First-principles data

formula, space group, case, functional, remark, result
Na₄Ta₃NbO₁₂ (sodium tantalum niobium oxide), Im3̄m, -, DFT (LDA), -, D_calc 6.347 g/cc; mean NN distance 2.121 Å; a 7.836 Å; Ta–neighbour distance averaged over the 6 closest atoms 1.959 Å; Nb–neighbour distance averaged over the 6 closest atoms 1.958 Å
AlGa₃Sb₄ (aluminum gallium antimonide), P4̄3m, -, DFT (PBE), doubtful: the gap is so narrow that the bands may be crossed or inverted, calculated band gap 0.05 eV
Ta₂AsP(112̄0) surface, P6̄m2, 6.6 Å film, AM05, doubtful: it includes the strain energy of another functional's geometry, surface energy 2.53 J/m2
InAlPAs, R3m, -, HSE06@PBE, -, calculated largest eigenvalue gap in the neighborhood of the Fermi level 1.272 eV; calculated energy gap between occupied and unoccupied states 1.272 eV